DFT results

SnAu2Ag (space group F-43m)
functional: PET-MAD-S 1.6 (machine-learned potential)
remark: without LO-TO splitting
top zone-centre optical mode: 114 cm^-1

BiSBr, sheet, biaxially strained in plane by +1.5%
functional: DFT-PBE
remark: without LO-TO splitting
top zone-centre optical mode: 231 cm^-1